DFT results

| formula | symmetry | case | functional | remark | result |
|---|---|---|---|---|---|
| monoclinic HfO2 | P21/c | vacancy of O, charge +1, spin 1/2, on the O site with 3 Hf at a mean 2.08 Å, about C1 symmetry, nucleus: Hf with 7 O at 2.04 to 2.25 Å, 3.39 Å from the atom with the most spin | r2SCAN on HSE06 geometries | - | N↑ − N↓ in the atom's Voronoi cell 0.005 electrons |
| r-TiO$_{2}$ (rutile phase) | - | (110) film strained 25% of the way to the lattice of RhO2, space group Ima2, the ideal rutile cell's axes a ≤ b, single domain at 0 K and fixed strain | r2SCAN+rVV10 with PBEsol's Born charges and ε∞ | this method missed its lab check; its symmetry isn't settled; undoped rutile TiO2 comes out much too soft | directionally averaged static relative permittivity ε$_{r}$ 510; total (electronic + ionic) out-of-plane dielectric constant 387; static relative permittivity along the a axis 331; static κ along the b axis 331; static relative permittivity along the c axis 860 |
| bare (110) face of molybdenum | - | tetrakis(dimethylamido)molybdenum adsorbed on a full inhibitor layer of acetic acid (bound by AcOH → C2H3O* + O* + ½ H2; 3.9 per nm²), 1.54 nm² cell, gas at 10 Pa | transition-state theory on optB88-vdW//r2SCAN+rVV10 | not checked against measurements; the adsorbed precursor is ionized, so this holds only at about one per cell; with estimated vibrations | log10 of the equilibrium fractional coverage by the intact molecule at 250 °C, ignoring reactions -2.3 |
| GaMe3 adsorbed on amorphous SiO2 with 4.1 Si-CH3 per nm² | - | coverage 0.69 per nm², intact | ωB97M-V//r2SCAN+rVV10 | not checked against measurements; one small patch, and a learned potential made the glass; at best metastable, as a reacted form is lower in r2SCAN+rVV10 | binding energy to the surface (negative if bound) -0.64 eV |
| amorphous InGaZnO$_{4}$ | - | O atom (bonded to 3 In and 1 Ga; 3.35 Å from the defect) at an O vacancy holding one H (charge +1; as H on metal; the missing O was bonded to 3 In and 1 Zn; nearest metals Zn at 1.8 Å, In at 2.1 Å, In at 2.4 Å, In at 2.5 Å and Ga at 3.6 Å) | r2SCAN | not checked against measurements; a learned potential made the glass; without the cell's charged background, about 0.2 eV higher per unit of positive charge; with the core hole its sign may differ | initial-state O 1s binding energy relative to the average for oxygen in the defect-free film 0.30 eV; initial-state ΔBE(O 1s) vs. the same atom without the defect 0.05 eV |
| wurtzite-structure AlN with 41.7% of its cation sites occupied by Sc | - | (0001) film at +1% biaxial strain, one quasi-random Al28Sc20N48 cell | r2SCAN | not checked against measurements | κ$_{⊥}$ (static, perpendicular to c, fixed strain) 9.94; static dielectric constant along c at fixed strain 15.16 |
| rhombohedral Ca1 Si2 | R$\bar{3}$m | Ca vacancy defect (VCa) | r2SCAN + defect scattering theory | not checked against measurements | Δρ$_{0}$,avg/c in the dilute limit 39.7 μΩ cm per at.%; dρ_0,a/dc (c → 0) 36.2 μΩ cm per at.%; residual resistivity increase per at.% of defects along [001], dilute limit 46.6 μΩ cm per at.% |
| diamond cubic Si | - | B–In defect pair (BSi–InSi), charge -1, spin 1/2, about C3v symmetry, nucleus: Si with 1 B at 2.04 Å and 3 Si at 2.39 Å, 2.04 Å from the atom with the most spin, mean of 3 alike | PBEsol on HSE06 geometries | the isotropic part lacks core polarization | isotropic part of the ²⁹Si hyperfine tensor 8.94 MHz; anisotropic ²⁹Si hyperfine constant b (A∥ = a + 2b) -1.28 MHz |
| monoclinic Al7 Ga1 N8 | Cm | La substitutional on Al (LaAl), an ordered alloy, on the 2a site with 4 N neighbours at a mean 1.90 Å, with the pure elements as reservoirs | r2SCAN with HSE06 band edges | not converged with the cell's size; not checked against measurements | defect formation energy at mid-gap 3.29 eV; energetically most favorable charge state, Fermi level halfway between VBM and CBM 0.00 e |
| gaseous Mg(iPr-amd) | - | name: (N,N'-diisopropylacetamidinato)magnesium | ωB97M-V//ωB97X-D3(BJ) | - | magnesium 3s content of the orbital vacated by vertical electron removal 70 %; nitrogen 2p content of the orbital vacated by vertical electron removal 10 %; hole-orbital weight outside the occupied free-atom shells (vertical ionization) 14 %; rms radius of the orbital vacated by ionization without geometry relaxation 2.0 Å |
| gas-phase reaction CoCp2 → CoCp + Cp | - | - | a collision-limit estimate on CCSD(T)//PBE0-D3(BJ) | not checked against measurements; a ground state's spin is unsure; a large T1 diagnostic; the program warned about an electronic state | upper-bound log10 k(p→∞) at 200 °C, with k in s⁻¹ -27.2; upper-bound log10 k(p→∞) at 300 °C, with k in s⁻¹ -18.9; upper-bound log10 k(p→∞) at 400 °C, with k in s⁻¹ -13.1 |
| H atom transfer from adsorbed CH$_{2}$C(CH$_{2}$)NH to the Si-terminated NiSi$_{2}$(111) surface, leaving CH$_{2}$C(CH$_{2}$)N* | - | - | rev-vdW-DF2 | - | N–H distance in the transition state, breaking bond 1.66 Å; rigid-slab imaginary frequency at the first-order saddle point, given as a positive number 1073 cm-1; Q$_{ads}$^TS (Bader, net) -1.77 e; ΔZPE‡ (forward) -0.21 eV |
| anatase cell of 8 TiO$_{2}$ units with 5 of its titanium atoms replaced by zirconium | - | one quasi-random cell, stress-free, space group P2, the ideal anatase cell's axes a ≤ b, single domain at 0 K and fixed strain | r2SCAN+rVV10 with PBEsol's Born charges and ε∞ | this method missed its lab check | minimum eigenvalue of the total (electronic + ionic) dielectric tensor 18.4; second-largest eigenvalue of the total (electronic + ionic) dielectric tensor 26.7; max. principal static k-value 28.0 |
| bare (110) face of tungsten | - | tetraisopropoxohafnium adsorbed on a full inhibitor layer of aniline (bound by aniline → C6H6N* + ½ H2; 2.0 per nm²), less one molecule per cell,, 1.48 nm² cell, gas at 10 Pa | transition-state theory on r2SCAN+rVV10 | not checked against measurements; with estimated vibrations | log10 of the equilibrium fractional coverage by the intact molecule at 250 °C, ignoring reactions 0.0 |
| amorphous mixed oxide of indium, gallium and zinc in the atomic proportions 2:1:1 | - | Ga atom (bonded to 4 O; 3.04 Å from the defect) at an O vacancy (charge +2; the missing O was bonded to 1 In, 2 Ga and 1 Zn; nearest metals Ga at 2.1 Å, Ga at 2.2 Å, In at 2.7 Å, Ga at 3.0 Å and Zn at 3.1 Å) | r2SCAN | not checked against measurements; a learned potential made the glass; includes a lasting rearrangement of the glass; without the cell's charged background, about 0.2 eV higher per unit of positive charge; with the core hole its sign may differ | initial-state Ga 1s binding energy relative to the average for gallium in the defect-free film -0.01 eV; initial-state ΔBE(Ga 1s) vs. the same atom without the defect 0.05 eV |
| monoclinic ZrO$_{2}$ | - | H substitutional on O (HO), threefold O site, charge +1, no free-carrier scattering, 1e20 defects/cm³ | PBEsol (partly with r2SCAN force constants) + T-matrix and Boltzmann transport | the same calculation in r2SCAN missed its lab check on dopants that give free carriers; the host's anharmonic force constants fit less well than usual | average mass-only phonon-defect scattering rate at 1.5 THz 0.016 ns⁻¹; average mass-only phonon-defect scattering rate at 2 THz 0.051 ns⁻¹; average mass-only phonon-defect scattering rate at 3 THz 0.30 ns⁻¹; average mass-only phonon-defect scattering rate at 4 THz 3.6 ns⁻¹; average mass-only phonon-defect scattering rate at 6 THz 11 ns⁻¹; average mass-only phonon-defect scattering rate at 8 THz 25 ns⁻¹ |